Q: What does DFT (PBEsol) give for Cu substituting for Zn in MgCd2ZnS4 (space group P3m1) (1 in 4)?
A: The unit-cell edge length a is 3.986 Å, the unit-cell parameter c is 13.16 Å, the doped-site bond distance d_avg, averaged over the 4 nearest neighbours is 2.332 Å and the volumetric strain based on volume per atom is -0.867 %.

Q: What does hybrid DFT (HSE06) give for neutral interstitial Li in wurtzite MgTe (periodic cell with 36 atoms) (remark: doubtful)?
A: The cell spin magnetic moment is 1 Bohr magnetons.

Q: What does SevenNet-0+D3(BJ) (machine-learned potential) give for a 2D slab of BiSbSe₃ (space group R3m, rhombohedral) (1-layer slab)?
A: The cleavage energy Ecl is 0.4 J/m^2.

Q: What does PET-OMat-S (machine-learned potential) give for Ga₃In₂AsSb₄ (space group Cm, monoclinic)?
A: The bulk modulus B0 is 43 GPa.

Q: What does PBE+D3(BJ) give for a neutral S-site vacancy in GeSSe (space group P-3m1, trigonal) (supercell size: 54 atoms, reference: pure elements)?
A: The ΔEf is 1.4 eV.

Task: estimate the DFT (PBE) result for HfSnS₃O (space group Cm, monoclinic).
Answer: conduction-band effective mass 0.40 m₀

Q: What does DFT (PBE) give for a 2D slab of GeTiO₃ (remark: doubtful: it includes the strain energy of another functional's geometry)?
A: The E_f is -2.3 eV per atom.

Q: What does DFT (PBE) give for the (110) surface of L10 FeNi (space group P4/mmm) (3.5 Å film)?
A: The total magnetic moment per atom is 1.8 μ_B/atom.

Task: estimate the DFT (LDA) result for a sheet of 3R-NbS2 (space group R3m) (1 layer).
Answer: vacuum work function 6.3 eV

Q: What does DFT (PBE) give for chalcopyrite ZnGeAs₂ (space group I-42d, tetragonal)?
A: The E_f is -0.2 eV per atom.
In experiments on it, the formation enthalpy is -73.2 kJ/mol.

Q: What does DFT (LDA) give for the NbWMo (010) surface (space group Fmm2, orthorhombic) (thickness t = 9.0 Å)?
A: The vacuum work function is 4.8 eV.

Task: estimate the r²SCAN+D3(BJ) result for a 2D slab of gray As (4L).
Answer: cleavage energy Ecl 0.5 J/m^2

Task: estimate the DFT (PBEsol) result for the (001) surface of CrB-type SrSi (space group Cmcm) (8.1 Å film) (remark: doubtful: it includes the strain energy of another functional's geometry).
Answer: γ_surf 0.8 J/m^2

Task: estimate the PET-OMAD-S (machine-learned potential) result for CuInSSe (space group R3m, rhombohedral).
Answer: elastic constant C44 9.42 GPa, Poisson's ratio (Hill) 0.358, longitudinal sound speed in the polycrystalline material 3.894 km s⁻¹, transverse elastic wave velocity in the polycrystal 1.829 km s⁻¹ and Debye temperature ΘD from the average sound velocity 218.5 K

Task: estimate the DFT (r2SCAN) result for Zn₆P₃IBr₂ (space group P31m, trigonal).
Answer: E_f -0.5 eV per atom

Task: estimate the SevenNet-l3i5+D3(BJ) (machine-learned potential) result for a neutral Mg-site vacancy in InGaMgO₄ (space group R3m, rhombohedral) (supercell size: 28 atoms, reference: pure elements).
Answer: ΔEf 8.8 eV

Q: What does DFT (r2SCAN) give for the MgSnN₂ (11-20) surface (space group R3m, rhombohedral) (thickness t = 8.4 Å)?
A: The electron affinity χ is 4.7 eV.

Q: What does DFT (PBE) give for the (0001) surface of β-Ge3N4 (space group P63/m) (7.7 Å film)?
A: The electron affinity χ is 5.1 eV.

Q: What does rSCAN give for Ag substituting for Ni in CoNi3Si8 (space group Pm-3m) (1 in 6)?
A: The D(E) averaged from about 0.4 eV below to about 0.4 eV above EF is 0.228 states/eV per atom.

Q: What does hybrid DFT (HSE06) give for a 2D slab of BiSbTe₃ (space group P2/m, monoclinic) (1-layer slab)?
A: The computed minimum direct energy gap is 1.360 eV.

Task: estimate the r²SCAN+D3(BJ)-ATM result for TaNb₃S₄Se₄ (space group P3m1, trigonal) (remark: doubtful).
Answer: D(E) averaged from about 0.4 eV below to about 0.4 eV above EF 0.663 states/eV per atom

Task: estimate the DFT (r2SCAN) result for the (100) surface of In2AlNSb2 (space group I-4m2) (4.1 Å film) (remark: doubtful: it includes the strain energy of another functional's geometry).
Answer: γ_surf 0.4 J/m^2

Task: estimate the HSE06@PBE result for a film with its surfaces parallel to the (110) planes of InSb (ca. 9 Å thick, outermost antimony exchanged for arsenic).
Answer: E_vac − E_VBM 5.0 eV

Q: What does DFT (LDA) give for the TiCoCuAl (110) surface (space group Pmm2, orthorhombic) (thickness t = 8.7 Å) (remark: doubtful: it includes the strain energy of another functional's geometry)?
A: The γ_surf is 1.8 J/m^2.